Calculated properties

Crystal & Symmetry & Case & Method & Remark & Result \\
\hline
amorphous InGaZnO4 bearing 6.9 OH groups per square nanometer & - & surface Ga atom (bonded to 4 O, and to N of the adsorbate; 1.1 Å below the adsorbate-free surface's top heavy atom) beside the adsorbed product of the step O-Ga(NMe2)2* + H2O → O-Ga(NMe2)(OH)* + HNMe2 (earlier: Ga(NMe2)3 monomer binds at O-H and loses NMe2 as HNMe2), at a coverage of 0.86/nm² & PBEsol ΔSCF on r2SCAN+rVV10 geometries & its lab check passed, but had no case like this; one small patch, and a learned potential made the glass; the surface is metastable, as it has a lower form; the product may have lower forms & E_B(Ga 2p3/2) − E_B(substrate Ga 2p3/2) 0.29 eV \\
amorphous In-Ga-Zn oxide (In:Ga:Zn = 4:2:3) & - & Ga atom (neighbours O at 1.91, 1.93, 1.98, 2.00 and 2.13 Å; H at 1.73 Å; nearest metal Ga at 2.72 Å; 1.73 Å from the defect) at an O vacancy with one H 2.8 Å away (charge -1; as H on metal; the missing O was bonded to 3 In; the metals nearest to the vacant site are In at 1.9 Å, In at 2.0 Å, In at 2.5 Å, In at 3.1 Å and In at 3.2 Å) & LAK ΔSCF on r2SCAN geometries & not checked against measurements; a learned potential made the glass; metals trap two of the electrons, and in HSE06 such forms are almost never as stable as charge +1; without the cell's charged background, about 0.2 eV higher per unit of positive charge & Ga 2p core-level binding energy shift relative to the Ga average in the defect-free film -0.51 eV \\
baddeleyite-type hafnium(IV) oxide & - & defect pair of a Mg atom occupying a Hf lattice site and a Mg atom occupying a Hf lattice site (MgHf–MgHf), defect charge of -2 & r2SCAN & - & Bader effective charge of an individual O atom at a distance of 1.2 Å from the defect center -1.42 e; Bader effective charge of an individual O atom at a distance of 1.9 Å from the defect center -0.73 e; Bader effective charge of an individual O atom at a distance of 2.4 Å from the defect center -1.34 e; Bader effective charge of an individual O atom at a distance of 2.7 Å from the defect center -1.38 e; Bader effective charge of an individual O atom at a distance of 2.9 Å from the defect center -1.35 e; avg. Bader charge (2 O sites, 3.0 Å from defect center) -1.35 e \\
wurtzite aluminium nitride & P63mc & W atom occupying an Al lattice site (WAl), charge -1, spin 2, about Cs symmetry, nucleus: N with 3 Al at 1.84 to 1.85 Å and 1 W at 2.03 Å, 2.03 Å from the atom with the most spin & HSE06 & sensitive to the k-mesh & isotropic hyperfine parameter A_iso of ¹⁴N 0.05 MHz; nitrogen-14 anisotropic hyperfine parameter (A∥ − a)/2 -1.16 MHz; ¹⁴N nuclear quadrupole coupling constant 0.66 MHz; nuclear quadrupole coupling asymmetry η 0.81; spin-up minus spin-down electron count in the atom's Voronoi cell 0.166 electrons; p-projected spin magnetization within the atom's PAW sphere 0.043 electrons \\
gas-phase dissociation FeCpEt(CO)2 → FeCp(CO)2 + C2H5 & - & - & ωB97M-V//ωB97X-D3(BJ) & not checked against measurements & bond strength (BDE, 0 K) 1.67 eV \\
bare In0.5Ga0.5As(110) & - & etch step *AsH + HF(g) → F (on 1 Ga) + *AsH-H (HF splitting its H-F bond; once the site has reacted with 1 HF), 1.46 nm² cell & transition-state theory on r2SCAN+rVV10 & not checked against measurements; a lower path may exist; the alloy is an ordered stand-in & log₁₀ of the barrier-crossing rate (s⁻¹ per free site) from the gas phase at 250 °C and 1 Torr 0.4; log₁₀ of the barrier-crossing rate (s⁻¹ per free site) from the gas phase at 600 °C and 1 Torr 2.0; log10 k (k in s⁻¹, reaction from the adsorbed state, 25 °C) -10.4; log10 k (k in s⁻¹, reaction from the adsorbed state, 250 °C) 0.5; log10 k (k in s⁻¹, reaction from the adsorbed state, 600 °C) 6.3 \\
addition channel of the gas-phase MoO2Br2 + HCOOH reaction leading to MoO(HCOO)(OH)Br2 & - & - & CCSD(T)//ωB97X-D3(BJ) & not checked against measurements; its basis overbinds saddles with such heavy atoms, so the barrier is probably too low & activation enthalpy at 298 K relative to the separated reactants on the singlet surface 26.0 kJ mol⁻¹ \\
amorphous 1:3:6 indium-gallium-zinc oxide & - & H atom (neighbours Ga at 1.64 Å (which has 3 O), Zn at 2.00 Å (3 O); nearest O at 2.72 and 2.80 Å) at an O vacancy holding one H (charge -1; as H on metal; the missing O was bonded to 1 Ga and 2 Zn; nearest metals Ga at 1.8 Å, Zn at 1.9 Å, Zn at 2.5 Å, Ga at 2.9 Å and Zn at 3.4 Å) & r2SCAN & such values missed their lab check, which had only other elements; a learned potential made the glass; it may ionize in a larger cell; metals trap two of the electrons, and in HSE06 such forms are almost never as stable as charge +1 & ²H quadrupole coupling C_Q (eQV_zz/h) 0.067 MHz; asymmetry parameter of the nuclear quadrupole interaction 0.10 \\
hafnium(IV) silicate & I41/amd & antisite Si on the Hf sublattice (SiHf), M_tot = 1 μ_B at q = +1, M_tot = 0 μ_B at q = 0 & HSE06 & the same atoms are lower as another defect & (0/+1) charge transition level above the VBM 0.63 eV; (0/+1) charge transition level below the CBM 6.62 eV \\
a Si dangling bond (backed by two Si and one Ge) near the interface of SiO2 on Si0.75Ge0.25(110) strained to Si & - & 0.8 Å into the Si0.75Ge0.25 from interface 2, total charge +1, reaction: Si-H + H in a bond of the channel → bare Si + H2 & HSE06 & one path at one site in one model; an end point may not be fully relaxed; more than one step, with one saddle converged; this method missed its lab check & E_TS relative to isolated DB⁰ + H2(g) + h⁺ at the Si0.75Ge0.25 VBM 0.75 eV \\
amorphous InZnO_x (In/Zn = 1/5) & - & O atom (of those within 4 Å) whose 1s level changes most at an O vacancy (charge +2) & LAK on r2SCAN geometries & such values missed their lab check; a learned potential made the glass; some sites aren't minima in HSE06; some sites include a lasting rearrangement of the glass & magnitude of the ¹⁷O quadrupole coupling constant C_Q (e²qQ/h), mean of 9 sites bonded to 4 Zn 1.99 MHz \\
polar o-phase (Pca21) Hf0.5Zr0.5O2 (100) film with 6 layers of metal ions and vacuum on both sides & - & polar along c, Hf and Zr alternating plane by plane, 1×2 supercell, clean, 2 Sm replacing Hf and 1 missing O per 51 Å² cell, dopants placed in the subsurface cation layer of the face that had the lower vacuum level prior to doping & r2SCAN+rVV10 & not checked against measurements; the k-mesh can miss a band edge; 4f levels left out & IP (face with the higher vacuum level prior to doping) 7.59 eV; ionisation potential at the surface with the lower vacuum level before doping 6.86 eV; χ at the face whose vacuum level was higher before doping 3.97 eV; electron affinity at the face with the lower pre-doping vacuum level 3.24 eV; computed VBM–CBM gap (counting any surface states) 3.62 eV \\
Sn_3 cluster on monolayer MoSe2 & - & most stable horizontal arrangement & r2SCAN+rVV10 & - & shortest Sn-Sn distance in the cluster 3.00 Å; distance to the nearest surface Se atom 2.71 Å; Q_Bader of the cluster 0.40 e; net Hirshfeld spin moment of the cluster 0.0 μ_B; adhesion energy of the cluster to the support, without cluster relaxation energy (positive = attractive) 1.36 eV \\
(101) surface of α-cristobalite SiO2 bearing 2.4 trimethylsiloxy and 2.4 OH groups per square nanometer & - & Ga atom (bonded to 3 Cl, and to O of the surface) of intact adsorbed GaCl3, at a coverage of 0.61/nm² & PBEsol ΔSCF on r2SCAN+rVV10 geometries & its lab check passed, but had no case like this; one of several forms of this termination; its calibration, in a metal, may not carry over & BE(Ga 2p3/2) relative to E_vac of the surface prior to adsorption (single-line experimental calibration) 1123.62 eV \\
adsorbate-free hexagonal La2O3(0001) & - & etch step F2(g) → F (on 2 La and 1 O) + F (on 3 La), with the surface's La-O formed (F2 breaking its F-F bond), 1.20 nm² slab model & rev-vdW-DF2//r2SCAN+rVV10 & not checked against measurements & product energy relative to the separated reactants -2.86 eV \\
amorphous InZnO_x (In/Zn = 5/1) & - & O atom (bonded to 3 In and 1 Zn; to 2 In and 1 Zn without the defect; 3.18 Å from the defect) at interstitial H (charge -1; as a hydroxyl; nearest metals Zn at 2.5 Å, In at 2.7 Å, In at 2.9 Å, In at 2.9 Å and In at 3.1 Å) & r2SCAN & not checked against measurements; a learned potential made the glass; it may ionize in a larger cell; metals trap two of the electrons, and in HSE06 such forms are almost never as stable as charge +1; includes a lasting rearrangement of the glass; without the cell's charged background, about 0.2 eV higher per unit of positive charge; with the core hole its sign may differ & initial-state O 1s binding energy relative to the average for oxygen in the defect-free film 0.04 eV; initial-state ΔBE(O 1s) vs. the same atom without the defect 0.26 eV \\
gallium monoarsenide & F-43m & ordered Mn-for-Ga substitution (1 per 8 Ga sites), neutral Ga7MnAs8 supercell, space group F-43m, (111)[11-2] shear, all other stress components relaxed & r2SCAN & - & elastic strain energy per atom at a shear strain of 21% 75.5 meV atom⁻¹; elastic strain energy per atom at a shear strain of 24.5% 99.6 meV atom⁻¹; elastic strain energy per atom at a shear strain of 28% 125.6 meV atom⁻¹; elastic strain energy per atom at a shear strain of 31.5% 153.2 meV atom⁻¹; elastic strain energy per atom at a shear strain of 33.3% 167.9 meV atom⁻¹; elastic strain energy per atom at a shear strain of 35% 181.3 meV atom⁻¹ \\
β-Si3N4(0001) with 6.0 NH2 and 6.0 NH per nm² & - & band of the Si-N stretch of NH bonded to Hf and Si (mixed with the motion of the slab's own bonds; twist of NH2 bonded to Hf and Si; 2 modes per cell) at the reacting site before the step N-Hf(NH2)(NMe2)2* + NH3 → N-Hf(NH2)2(NMe2)* + HNMe2 (earlier: Hf(NMe2)4 binds at N-H and loses NMe2 as HNMe2, then NH3 replaces the grafted group's NMe2 with NH2, releasing HNMe2), 1.5 nm² cell & r2SCAN+rVV10 & - & mean bond length ⟨r⟩ of the stretching bonds 1.697 Å; Cartesian spring constant between the bonded atoms along the internuclear axis 21.9 eV/Å²; contribution of the assigned motion to the band 35 % \\
pristine m-ZrO2(-111) surface & - & band of the antisymmetric deformation of CH3 bonded to Si (mixed with the antisymmetric deformation of CH3 bonded to N; 7 modes per cell) at the reacting site after the step SiMe3(NMe2) → SiMe3* + NMe2*, A_cell = 1.3 nm² & r2SCAN+rVV10 & such values missed their lab check in r2SCAN+rVV10; the product may have lower forms & intensity-weighted average harmonic wavenumber 1445 cm^-1; harmonic frequency with H replaced by D 1041 cm^-1 \\
wurtzite gallium mononitride & P63mc & defect pair of a Mn atom occupying a Ga lattice site and H in an interstitial position (Mn(Ga)–H(i)), charge 0, spin 5/2, about C3v symmetry, nucleus: Ga with 4 N at 1.93 to 1.95 Å, 3.85 Å from the atom with the most spin, mean of 3 alike & PBEsol on HSE06 geometries & - & e²qQ/h for ⁶⁹Ga 10.4 MHz; spin-up minus spin-down electron count in the atom's Voronoi cell 0.001 electrons \\
bare amorphous Al2O3 & - & ligand transfer O* + Hacnac → O-H* + acnac* (acnac = 4-iminopent-2-en-2-olate), which hands acnac to a top Al atom (originally bonded to 3 O), 1.11 nm² cell & r2SCAN+rVV10 & one patch of a glass that a learned potential made & bond distance of the new O–Al bond in the final state 1.81 Å; bond distance of the new H–O bond in the final state 0.96 Å \\
the reaction CCHCHCC* → CHCHCC* + C* on Al/Ru-terminated RuAl(110) & - & - & optB88-vdW//rev-vdW-DF2 & the same calculation in rev-vdW-DF2 missed its lab check & activation energy from the adsorbed reactant 1.45 eV \\
amorphous InZnO_x (In/Zn = 1/1) & - & O atom (bonded to 3 In and 1 Zn at 1.95 to 2.18 Å), melt-quench model no. 7, without defects & LAK on r2SCAN geometries & such values missed their lab check; a learned potential made the glass; the sign means little, as η is near 1 & ¹⁷O QCC (C_Q) -1.52 MHz \\
polar orthorhombic (Pca21) HfO2 with Gd on 12.5% of the cation sites and compensating vacancies on 3.12% of the O sites & - & (111) film at +2% biaxial strain, one quasi-random Hf28Gd4O62 cell, lowest unconstrained path found for polarization reversal in 32 formula units & r2SCAN+rVV10 & 4f levels left out & transition-state volume per cation 34.99 Å^3; computed VBM–CBM gap (at the transition state) 4.00 eV \\
second transition state in the aqueous cleavage of the Si-N bond of Si(OSiH3)3-NHSiH3 (a cluster model of silicon oxynitride) by water (helped by NH3) & - & 3 further explicit waters, etchant at 1 mol/L, associative path; at this point: H transfer & ωB97M-V/SMD//B3LYP-D4 & - & Si(central)–N(leaving) Wiberg index 0.78; q_IAO(central Si) 1.80 e; q_IAO(leaving N) -1.17 e \\
reaction Ni(tmeda)Cl2* + Al(CH3)3* → Ni(tmeda)Cl* + Al(CH3)3Cl* on Ni(111) & - & tmeda: tetramethylethylenediamine & harmonic transition-state theory on r2SCAN+rVV10//rev-vdW-DF2 & the same calculation in rev-vdW-DF2 missed its lab check on barriers; the path may rise further; only an estimate, as no saddle converged & common logarithm of the rate constant of the forward reaction in s⁻¹ per site, at 200 °C and unit coverages 13.0; common logarithm of the rate constant of the forward reaction in s⁻¹ per site, at 300 °C and unit coverages 13.1; common logarithm of the rate constant of the forward reaction in s⁻¹ per site, at 400 °C and unit coverages 13.1 \\
ordered In0.25Al0.75As & P-43m & B atom occupying an Al lattice site (BAl), ordered alloy & HSE06 & - & only stable charge state 0.00 e \\
shorted FeCAP made of (001)-oriented Pca21 Hf0.5Zr0.5O2 and W(110) electrodes & - & 8 cation planes thick, ordered alloy, bcc W strained to fit the film, abrupt single-domain model, polarization counted from cubic fluorite, with Ta in place of the metal of the electrode's first plane at its top interface, polarized away from the top interface, at the interface that the polarization points away from & r2SCAN+rVV10 & not checked against measurements & number of contacts per unit area between film Zr and electrode Ta atoms 13.9 per nm²; d_min(Zr_film–Ta_electrode) 3.08 Å; mean contact distance d(Zr_film–Ta_electrode) 3.49 Å \\
elementary step SiF3N(CH3)2* → N(CH3)2* + SiF3* over silicon-terminated ZrSi2(021) indexed with c < a < b & - & - & harmonic transition-state theory on r2SCAN+rVV10//rev-vdW-DF2 & the same calculation in rev-vdW-DF2 missed its lab check on barriers; DFT didn't follow the whole path & log10 of the forward rate coefficient in s⁻¹ at 200 °C 6.5; log10 of the forward rate coefficient in s⁻¹ at 300 °C 7.3; log10 of the forward rate coefficient in s⁻¹ at 400 °C 7.8; log₁₀(k_−1/s⁻¹), reverse step, per site with θ = 1 for each reacting adsorbate, T = 300 °C -2.8; reactive sticking coefficient at 300 °C (log10) -5.1 \\
zinc monoxide & - & Zn-site Tc, charge +2, spin 1/2, about Cs symmetry, nucleus: O with 3 Zn at 2.02 Å and 1 Tc at 2.09 Å, 2.09 Å from the atom with the most spin & PBEsol on HSE06 geometries & the ground state is unsure; rough, as it's sensitive to the k-mesh & ¹⁷O hyperfine coupling (A_xx + A_yy + A_zz)/3 0.85 MHz; anisotropic part b of the ¹⁷O hyperfine interaction (A∥ = a_iso + 2b) -5.57 MHz \\
aqueous [Bi(C4H3O6)(H2O)3] complex & - & roughly octahedral, singlet, ligand bound by 1 alcohol O and 2 carboxyl O, protonated at alcohol O; ligand, in any protonation state: L-tartrate & B3LYP-D4/C-PCM with no outer waters & - & highest harmonic vibrational frequency 3832 cm^-1 \\
3C-carborundum & F-43m & Au atom occupying a Si lattice site (AuSi), 3C polytype, charge -2, spin 1/2, about Cs symmetry, nucleus: Au with 4 C at 2.14 to 2.15 Å, part of the defect, 2.14 Å from the atom with the most spin & HSE06 & - & spin-up minus spin-down electron count in the atom's Voronoi cell 0.237 electrons; l = 0 projected spin population in the atom's PAW sphere -0.005 electrons; p-projected spin magnetization within the atom's PAW sphere 0.076 electrons; integrated d spin density inside the atomic PAW sphere 0.143 electrons \\